Formula & System & Method & Remark & Gibbs energy ΔG of transition state 3 (hydrogen transfer step) with respect to infinitely separated reactants at 25 °C [kJ/mol] \\
\hline
breaking of the Si-O bond in a cluster model of SiO$_{2}$, SiF$_{3}$-OSi(OH)$_{3}$, on reaction with H$_{2}$SO$_{4}$ in the aqueous phase & 3 additional explicit water molecules, 1 M preassociated etchant, associative pathway & ωB97M-V/SMD//B3LYP-D4 & this method missed its lab check; in ωB97M-V/SMD it lies below a neighboring minimum, so is no barrier from that side & 45.8 \\
H$_{3}$O⁺-assisted Si–O scission of SiF$_{3}$-OSi(NH$_{2}$)$_{3}$ (SiON cluster model) by HF in water & 3 additional explicit water molecules, 1 M preassociated etchant, associative pathway & ωB97M-V/SMD//B3LYP-D4 & this method missed its lab check; in ωB97M-V/SMD it lies below a neighboring minimum, so is no barrier from that side & -50.9 \\